First-principles data

Formula & Symmetry & Method & Result & measured \\
\hline
rhombohedral Co$_{11}$Ni$_{6}$Th$_{2}$ & R-3m, No. 166 & r2SCAN & crystal density 10.01 g/cm^3; energy above the lowest-energy combination of other phases 12 meV per atom; cohesive energy per atom 4.98 eV atom⁻¹; electronic DOS g(E$_{F}$) 0.78 per eV per atom & - \\
H3PO2 & P21 & r2SCAN+D4 & crystal density 1.77 g/cm^3; energy above the lowest-energy combination of other phases 55 meV per atom & H3PO2 (phase not stated): density 1.49 g/cm³ (298 K) \\
monoclinic BMgNiRh$_{2}$ & P2/m, No. 10 & r2SCAN & crystal density 8.18 g/cm^3; energy above the lowest-energy combination of other phases 38 meV per atom; cohesive energy per atom 5.13 eV atom⁻¹; electronic DOS g(E$_{F}$) 0.42 per eV per atom & - \\
orthorhombic GeS & Pnma & r2SCAN+rVV10 & crystal density 4.12 g/cm^3; energy above the lowest-energy combination of other phases 20 meV per atom; cohesive energy per atom 3.85 eV atom⁻¹ & density 4.2 g/cm³ (orthorhombic, B16 type), cohesive energy 715 kJ/mol, or 3.71 eV per atom (heats of formation) \\
CsMgAlF6 & Imma & PBE & crystal density 3.71 g/cm^3; energy above the lowest-energy combination of other phases -40 meV per atom; cohesive energy per atom 4.84 eV atom⁻¹ & - \\
elpasolite K₂NaScF₆ & Fm3̄m, cubic & r2SCAN+rVV10 & crystal density 2.93 g/cm^3; energy above the lowest-energy combination of other phases -27 meV per atom; cohesive energy per atom 4.86 eV atom⁻¹ & - \\
triclinic F$_{6}$PbSnTl$_{2}$ & P1, No. 1 & r2SCAN+rVV10 & crystal density 7.58 g/cm^3; energy above the lowest-energy combination of other phases 25 meV per atom & - \\
tetragonal dicobalt phosphide (Co$_{2}$P) & P4/nmm, No. 129 & r2SCAN & crystal density 7.61 g/cm^3; cohesive energy per atom 4.64 eV atom⁻¹; electronic DOS g(E$_{F}$) 0.351 per eV per atom & Co2P (Pnma): density 7.55 g/cm³ (X-ray) \\
monoclinic Na$_{2}$S$_{3}$Sn & Cc, No. 9 & r2SCAN & crystal density 2.69 g/cm^3; cohesive energy per atom 3.35 eV atom⁻¹ & Na2S3Sn (α (low-temperature), monoclinic, C2/c): density 3.39 g/cm³ (experimental density) \\
hexagonal Ce$_{3}$Cl$_{6}$O$_{4}$Ta & P6$_{3}$/m, No. 176 & r2SCAN+rVV10 & crystal density 5.22 g/cm^3; energy above the lowest-energy combination of other phases -2 meV per atom; cohesive energy per atom 6.00 eV atom⁻¹ & - \\
cubic CoGa$_{2}$Li & Fm-3m, No. 225 & r2SCAN & crystal density 6.96 g/cm^3; energy above the lowest-energy combination of other phases 53 meV per atom; cohesive energy per atom 3.22 eV atom⁻¹; electronic DOS g(E$_{F}$) 0.49 per eV per atom & - \\
triclinic lead iodide (PbI$_{2}$) & P1, No. 1 & PBE & crystal density 5.16 g/cm^3; cohesive energy per atom 2.46 eV atom⁻¹ & PbI2 (P-3m1): density 6.2 g/cm³ (300 K), cohesive energy 2.02 eV per atom (heats of formation) \\
orthorhombic B$_{2}$C$_{2}$Mg & Pnnm, No. 58 & r2SCAN & crystal density 2.53 g/cm^3; energy above the lowest-energy combination of other phases -113 meV per atom; cohesive energy per atom 6.09 eV atom⁻¹ & - \\
rhombohedral GeI$_{2}$Y$_{2}$ & R-3m, No. 166 & PBE & crystal density 4.66 g/cm^3; energy above the lowest-energy combination of other phases -47 meV per atom; cohesive energy per atom 4.21 eV atom⁻¹ & - \\
maslovite (BiPtTe) & - & r2SCAN & crystal density 11.62 g/cm^3; energy above the lowest-energy combination of other phases -12 meV per atom; cohesive energy per atom 3.78 eV atom⁻¹; electronic DOS g(E$_{F}$) 0.47 per eV per atom & BiPtTe (maslovite, Pa-3): density 11.81 g/cm³ \\
cubic F$_{6}$TiV & Fm-3m, No. 225 & r2SCAN & crystal density 3.00 g/cm^3; energy above the lowest-energy combination of other phases -43 meV per atom; cohesive energy per atom 5.34 eV atom⁻¹ & - \\